* zirconium tin oxide (ZrSnO4) (No. 65): r²SCAN bulk over shear modulus 2.13, longitudinal sound speed 7.49 km/s, transverse sound speed 4.02 km/s, mean sound speed 4.49 km/s, Debye temperature 576 K, minimum lattice thermal conductivity 1.6 W/(m K)
* sulvanite-type copper tantalum sulfide: r²SCAN bulk over shear modulus 1.58, longitudinal sound speed 3.95 km/s, transverse sound speed 2.32 km/s, mean sound speed 2.57 km/s, Debye temperature 278 K, minimum lattice thermal conductivity 0.63 W/(m K)